Calculations on a surface Ir atom (bonded to 9 Ir, and to S of the adsorbate; 0.1 Å above the adsorbate-free surface's top heavy atom; one of 2 alike) beside reacted SOCl2 (split into OS (on Ir) and 2 × Cl (on Ir)) on clean Ir(111) surface (coverage 0.98 per nm²) with r²SCAN+rVV10 (remark: other products may be lower) yield a minimum bond distance r_min(Ir–Ir) of 2.68 angstrom, a length of the longest iridium–iridium bond of 2.76 angstrom and an Ir–S(ads) bond length of 2.29 angstrom.